[WC] Y3PdNiCuSi3 [P-6], under biaxial strain of +2.4% in the (0001) plane: electronic density of states near the Fermi level (within about 0.2 eV) = 0.335 states/eV per atom